Simulation summary

formula	space group	system	method	change in the relaxation volume on pairing [Å³]	largest displacement of a host atom [Å]	Bader charge of Mg [e]	shortest Mg-Cu distance [Å]	displacement of Mg off the lattice site [Å]	Bader charge of Cl [e]
Cu (copper)	No. 225	Mg-Cl complex formed by replacing two Cu atoms with one Mg and one Cl, supercell of 108 sites, pair distance 2.51 Å, ideal sites 2.53 Å apart, 4 shared host neighbours	DFT (r2SCAN)	0.7	0.16	1.54	2.57	0.01	-0.68